DFT results

an N-vacancy defect near the interface of pseudomorphically strained Al0.5Ga0.5N on GaN(0001) (1.6 Å into GaN from interface 1, Ga-polarity (0001) face of GaN touching Al0.5Ga0.5N, 4 bonds to Ga) was studied in HSE06 (remark: one site in one model; this method missed its lab check), where its vertical trap level above E_V of GaN, charge state +1 → 0 equals 3.78 eV, its reorganisation energy released in charge state 0 after vertical charge transition from +1 equals 0.67 eV, its vertical trap level above E_V of GaN, charge state 0 → +1 equals 2.27 eV, its reorganisation energy released in charge state +1 after vertical charge transition from 0 equals 0.84 eV and its configuration coordinate displacement ΔQ for the +1/0 transition equals 3.3 amu^½ Å.